First-principles data

r²SCAN+rVV10 gives In-doped antipolar orthorhombic Pbca HfO2 with 6.25% In on the cation sites and 1.56% charge-compensating O vacancies on the O sites (clamped to the polar phase's (001) plane at 0% biaxial strain, in its own lowest orientation, one quasi-random Hf30In2O63 cell) an ECN(In) of 6.4, a mean bond length of indium atoms of 2.185 Å, an ECN(Hf) of 6.7, a mean bond length of hafnium atoms of 2.131 Å, an ECN(O) of 3.4 and a mean bond length of oxygen atoms of 2.133 Å.